We ran r2SCAN+rVV10 on Tl₄NpS₄ (C2/m) and found that its nearest neighbours (Np–S) is 2.67 Å and its nearest neighbours (Tl–S) is 2.89 Å.
When Cr2IrB2 (Cmcm) is calculated with r2SCAN, the nearest neighbours (B–B) is 1.77 Å, the nearest neighbours (Ir–B) is 2.12 Å and the nearest neighbours (Cr–B) is 2.18 Å.
We ran r2SCAN on BaCu₄Zn₉ (I4/mcm) and found that its nearest neighbours (Cu–Zn) is 2.50 Å and its nearest neighbours (Ba–Zn) is 3.47 Å.
When ReS₂O₉Cl (P1̄) is calculated with r2SCAN+rVV10, the nearest neighbours (S–O) is 1.41 Å, the nearest neighbours (Re–O) is 1.67 Å and the nearest neighbours (Re–Cl) is 2.22 Å.
We ran r2SCAN on TaCuGa2 (P4/mmm) and found that its nearest neighbours (Cu–Ga) is 2.72 Å and its nearest neighbours (Ta–Ga) is 2.72 Å.
When Mn₁₁Pd₂₁ (P4/mmm) is calculated with r2SCAN, the nearest neighbours (Mn–Pd) is 2.67 Å and the nearest neighbours (Pd–Pd) is 2.71 Å.
We ran r2SCAN+U on RbPb₂NpBr₈ (P2/m) and found that its nearest neighbours (Np–Br) is 2.90 Å, its nearest neighbours (Pb–Br) is 2.96 Å and its nearest neighbours (Rb–Br) is 3.33 Å.
When YAu7Al5 (Imm2) is calculated with r2SCAN, the nearest neighbours (Au–Al) is 2.60 Å and the nearest neighbours (Y–Au) is 2.85 Å.
When Cs₄NaCr₃Br₁₂ (Im3̄m) is calculated with r2SCAN+U+rVV10, the nearest neighbours (Cr–Br) is 2.50 Å, the nearest neighbours (Na–Br) is 2.84 Å and the nearest neighbours (Cs–Br) is 3.78 Å.
We ran r2SCAN+rVV10 on K₃TlTh₂Se₆ (C2/m) and found that its nearest neighbours (Th–Se) is 2.75 Å, its nearest neighbours (K–Se) is 3.18 Å and its nearest neighbours (Tl–Se) is 3.22 Å.
When BaSnS₃ (C2/c) is calculated with r2SCAN+rVV10, the nearest neighbours (Sn–S) is 2.50 Å and the nearest neighbours (Ba–S) is 3.16 Å.
We ran r2SCAN on Y₂Ni₇Zn₃ (P2/m) and found that its nearest neighbours (Ni–Ni) is 2.41 Å, its nearest neighbours (Ni–Zn) is 2.43 Å and its nearest neighbours (Y–Ni) is 2.75 Å.
We ran r2SCAN on Co₂MoAl (P4/mmm) and found that its nearest neighbours (Co–Al) is 2.47 Å and its nearest neighbours (Co–Mo) is 2.61 Å.
When Pr₇SiBr₁₂ (R3̄) is calculated with r2SCAN+rVV10, the nearest neighbours (Pr–Si) is 2.81 Å and the nearest neighbours (Pr–Br) is 2.97 Å.
We ran r2SCAN on Rb₂K₆Au₂O (P3̄1m) and found that its nearest neighbours (K–O) is 2.61 Å, its nearest neighbours (K–Au) is 3.43 Å and its nearest neighbours (Rb–Au) is 4.19 Å.
When NiRhP₆ (C2/m) is calculated with r2SCAN, the nearest neighbours (P–P) is 2.22 Å, the nearest neighbours (Ni–P) is 2.29 Å and the nearest neighbours (Rh–P) is 2.34 Å.
When Ca8IrPd2 (Cm) is calculated with r2SCAN, the nearest neighbours (Ca–Pd) is 2.84 Å and the nearest neighbours (Ca–Ir) is 2.93 Å.
When Ti₄NiAl₁₁ (P4mm) is calculated with r2SCAN, the nearest neighbours (Ti–Al) is 2.64 Å, the nearest neighbours (Ni–Al) is 2.68 Å and the nearest neighbours (Al–Al) is 2.74 Å.
We ran r2SCAN+rVV10 on C₁₀H₁₆N₆S (P1̄) and found that its nearest neighbours (H–N) is 1.03 Å, its nearest neighbours (C–H) is 1.08 Å, its nearest neighbours (C–N) is 1.33 Å and its nearest neighbours (C–S) is 1.70 Å.
When K₃NpTi₂Te₆ (C2/m) is calculated with r2SCAN+rVV10, the nearest neighbours (Ti–Te) is 2.87 Å, the nearest neighbours (Np–Te) is 3.12 Å and the nearest neighbours (K–Te) is 3.36 Å.
When Ti₂PdGe₂ (C2/m) is calculated with r2SCAN, the nearest neighbours (Ge–Ge) is 2.40 Å, the nearest neighbours (Pd–Ge) is 2.40 Å and the nearest neighbours (Ti–Ge) is 2.63 Å.
We ran r2SCAN+rVV10 on C₁₆H₁₄Cl₃N₃O (P1̄) and found that its nearest neighbours (H–O) is 0.98 Å, its nearest neighbours (H–N) is 1.03 Å, its nearest neighbours (C–H) is 1.08 Å, its nearest neighbours (C–N) is 1.29 Å, its nearest neighbours (C–C) is 1.37 Å and its nearest neighbours (C–Cl) is 1.73 Å.
We ran r2SCAN on Fr₂In₄O₇ (P3̄1m) and found that its nearest neighbours (In–O) is 2.08 Å and its nearest neighbours (Fr–O) is 3.20 Å.
We ran r2SCAN on MgPd₅Cu₂ (I4/mmm) and found that its nearest neighbours (Mg–Pd) is 2.68 Å, its nearest neighbours (Pd–Cu) is 2.68 Å and its nearest neighbours (Pd–Pd) is 2.68 Å.